First-principles data

Compound & System & Theory & Remark & Passivation reaction energy (negative if exothermic) exchanging atoms with rhombohedral Sb and Ge (Fermi level at mid-gap of Ge) [eV] \\
\hline
Al$_2$O$_3$/Ge(001) interface with Sb substituting the Ge of a dangling bond backed by two Ge and one O & in the germanium, 0.8 Å away from interface 1 with Al$_2$O$_3$, top (001) face & HISS & one site in one model; not checked against measurements & -0.16 \\